cubic ScRhTe [F-43m, cubic]; r²SCAN+rVV10; bulk modulus: 125 GPa
tetragonal Sr2C [P42/mnm, tetragonal]; r²SCAN+D3; volume: 30 Å³/atom
triclinic KGd11BiCu3O24 [P1, triclinic]; HSE06; formation energy: -2.6 eV/atom
orthorhombic ThHf2N4 [Cmcm, orthorhombic]; r²SCAN; formation energy: -1.9 eV/atom
rhombohedral Bi2AuTe5 [R-3m, rhombohedral]; r²SCAN+rVV10; volume: 31 Å³/atom
trigonal Cu18MnIn9Ga7HfO36 [P3m1, trigonal]; r²SCAN (remark: or more); hole mass in the heaviest direction: 50 mₑ
monoclinic Ba16CuAl6NbSb8S40 [Cm, monoclinic]; HSEsol; volume: 26 Å³/atom
rhombohedral Cs2NaYH3F3 [R3m, rhombohedral]; r²SCAN; volume: 19 Å³/atom